Simulation summary

We ran r²SCAN on La2ZrPt3Si4 in P-4m2 and found that its formation energy is -1.1 eV per atom.
We ran r²SCAN on orthorhombic rubidium arsenate (Rb3AsO4) in Pnma, orthorhombic and found that its formation energy is -1.9 eV per atom. In the lab, Rb3AsO4 (phase not stated) shows a formation enthalpy of -1669 kJ/mol, or -2.1623 eV/atom (single crystal, 298.15 K).